[PET-OMAD-S (machine-learned potential)] ordered Cs0.75K0.25 (Fm-3m, #225): energy of mixing from Cs and K in the Im-3m structure = -1.643 meV/atom